Computed values

We ran GGA-PBEsol on CaGaZn3 (space group I4mm, tetragonal) and found that its lowest optical phonon frequency at Γ (imaginary shown as negative) is 69.28 cm-1, its phonon contribution to the basal-plane electrical resistivity at 300 K is 12.87 μΩ cm, its phonon resistivity ρph parallel to c at T = 300 K is 10.99 μΩ cm, its e-ph coupling constant is 0.478 and its conduction-electron mean free path at 300 K is 8.442 nm.